[Boltzmann equation in PET-MAD, on a structure that the potential relaxed and DFT didn't] Mg2BeTa6O11 (P3m1), temperature: 300: average lattice thermal conductivity at 300 K from the Boltzmann transport equation with a machine-learned potential = 5.63 W/m-K, κ_ph at 300 K along the most thermally conductive direction, from the BTE using a machine learning potential (MLP) = 6.03 W/m-K, κ_L along the lowest-κ direction at 300 K (MLIP, BTE) = 4.82 W/m-K, κ_L,max/κ_L,min at 300 K (MLIP, BTE) = 1.25, average isotopically pure lattice thermal conductivity at 300 K (BTE, machine-learning potential) = 5.66 W/m-K, mode-averaged relative phonon linewidth ⟨Γ/ω⟩ (MLFF + BTE, 300 K) = 1.18 %
[r2SCAN+U] Bi2MnTiO6 (Pm), (010) surface: surface energy σ = 1.0 J m-2
[r²SCAN] Ca2Mg(CO3)3 (C2221): ρ = 2.71 g/cm³, atomization energy per atom = 5.94 eV/atom
[r²SCAN] Ca5Ga6O14 (Cmc21): ρ = 4.13 g/cm³, energy above the convex hull of competing phases = 2 meV per atom, atomization energy per atom = 5.28 eV/atom